DFT results

At the r2SCAN+rVV10 level, a (103)-oriented surface of Zn2SiSe4 (I-4) (remark: may be polar) shows a specific surface energy of 0.68 J/m².
According to DFT-r2SCAN, ThNbN3 (Cmcm) has a shear modulus of elasticity of 69 GPa and an E-modulus of 183 GPa.